According to r2SCAN, the Lu-Zr pair (Lu$_{\mathrm{Hf}}$–Zr$_{\mathrm{Hf}}$) in monoclinic HfO$_2$ (in the q = -1 charge state) has a Bader charge of O (one atom 0.7 Å from the defect's centre) of -1.31 e, a Bader charge of O (one atom 2.4 Å from the defect's centre) of -1.31 e, a Bader charge of O (mean over 2 atoms 2.5 Å from the defect's centre) of -1.33 e, a Bader charge of Hf (one atom 2.7 Å from the defect's centre) of 2.65 e, a Bader charge of O (one atom 2.9 Å from the defect's centre, the lower in value of 2 sorts there) of -1.36 e and a Bader charge of O (one atom 2.9 Å from the defect's centre, the higher in value of 2 sorts there) of -1.30 e.
At the r2SCAN level, the La-Si pair (La$_{\mathrm{Al}}$–Si$_{\mathrm{Al}}$) in sapphire (Al$_2$O$_3$) (charge -1, atom: O with 1 Si at 1.69 Å, 2 Al at 1.87 to 2.01 Å and 1 La at 2.42 Å, 1.7 Å from the defect) shows a Bader charge of O (ground state) of -1.65 e and a change in the Bader charge of O (from the perfect crystal) of 0.02 e.